DFT results

Calculations on the recoil ejection of Cl from the surface of Si(100)-(2×1), with one OH and one H on each dimer, and every OH on the same side of the row, then modified (OH replaced by Cl: 0.8 per nm²) (kick along the outward normal to the Cl atom, which has 1 Cl-Si bond to the surface and lies 0.14 Å below the highest atom, 1.18 nm² cell at 0 K) with r²SCAN yield an interatomic distance in the Cl–Si bond to the surface before momentum transfer of 2.09 Å and a Bader partial charge on the recoil chlorine atom before it is kicked of -0.76 e.